DFT results

With GGA-PBEsol, we obtain for an isolated Zr adatom at the A-type step (square microfacet) of Hf(0001) a closest Hf contact distance at the base of the step of 2.91 Å and an absolute Hirshfeld spin moment at the foot of the step of 0.00 μB.